hydroxyl-terminated monoclinic HfO₂(1̄11) with 2.3 terminal and 2.3 bridged OH per nm², band of the O-H stretch of OH bonded to Hf (one mode per cell) at the reacting site before the step O-H* + SiH3(NSi2H6) → O-SiH3* + disilazane, 1.3 nm² cell by r²SCAN+rVV10 (remark: such values missed their lab check in r2SCAN+rVV10) => harmonic normal-mode frequency 3809 cm⁻¹, Morse-estimated fundamental ν_01 3623 cm⁻¹, harmonic wavenumber with deuterium substituted for hydrogen 2772 cm⁻¹
α-cristobalite SiO2(101) with 4.9 single silanols per nm², band of the O-H stretch of weakly hydrogen-bonded OH bonded to Si (the lower in wavenumber of 2 such; one mode per cell) at the reacting site before the step O-H* + Hf(NEtMe)4 → O-Hf(NEtMe)3* + HNEtMe, 1.6 nm² cell by rev-vdW-DF2 (remark: such values missed their lab check in r2SCAN+rVV10) => harmonic normal-mode frequency 3540 cm⁻¹